Simulation summary

Task: estimate the r²SCAN result for Nb2ZrVB3 (Cm).
Answer: mean distance from V to its 4 nearest neighbours 2.156 Å and mean distance from Zr to its 4 nearest neighbours 2.378 Å

Task: estimate the r²SCAN result for V₂O₃ (C2/m, No. 12).
Answer: mean distance from V to its 4 nearest neighbours 1.965 Å